According to DFT (r2SCAN), AgGe2Pt7 [Cm] has a lowest q = 0 optical phonon frequency ν_opt (minus sign if imaginary) of 41.25 cm^-1.